Simulation summary

| crystal | system | method | remark | result |
|---|---|---|---|---|
| amorphous Ta3N5 | reaction Ta-N + NH3 → Ta-NH2 + H-N of one molecule with one Ta-N bond, at one 1.97 Å bond picked for a low transition state, with the attacked Ta bonded to 5 N, and the leaving N to 3 Ta at angles of 100° and 135° to the bond | rev-vdW-DF2 on r²SCAN+rVV10 geometries | not checked against measurements; a learned potential made the glass; other bonds change too; the search is unsure in glasses with a metal | reactant complex energy with respect to the isolated molecule and the empty glass -0.01 eV |
| baddeleyite-type HfO₂ | N_O–V_O complex, O sites: CN = 4 to Hf, d_avg = 2.20 Å, and CN = 3 to Hf, d_avg = 2.08 Å, M = 1 μB (q = 0), 0 μB (q = -1), metastable at q = -1 | HISS | such values missed their lab check | lattice relaxation energy in charge state 0, starting from the relaxed structure of charge state -1 1.10 eV; Huang–Rhys factor S for relaxation in charge state 0 from the geometry of charge state -1 36; effective phonon energy ħΩ in charge state 0, along the 0/-1 configuration coordinate 25 meV; lattice relaxation energy in charge state -1, starting from the relaxed structure of charge state 0 1.03 eV; Huang–Rhys factor S for relaxation in charge state -1 from the geometry of charge state 0 34; effective phonon energy ħΩ in charge state -1, along the 0/-1 configuration coordinate 24 meV |